{"compound": "θ-Al2O3", "space_group": "C2/m, #12", "system": "V_O–V_O pair, charge +1, spin 1/2, on the O site with 3 Al at a mean 1.83 Å and the O site with 3 Al at a mean 1.79 Å, about C1 symmetry, nucleus: Al with 2 O at 1.78 to 1.81 Å, with the most spin", "method": "DD-PBE0 on HSE06 geometries", "remark": "this charge is never the stable one", "net spin on the atom (in its Voronoi cell) [electrons]": 0.291}
{"compound": "H abstraction from (CH3)3CNH2* forming (CH3)3CNH* and H* on Mo(110) functionalized with 2.3 acac per nm²", "system": "1.75 nm² cell, acac: acetylacetonate", "method": "optB88-vdW//rev-vdW-DF2", "remark": "the same calculation in rev-vdW-DF2 missed its lab check on clean surfaces' barriers; the layer has a lower arrangement that the search missed; the barrier may be too high, as the path starts above the reactants' lowest state", "activation barrier from the adsorbed reactant [eV]": 1.19}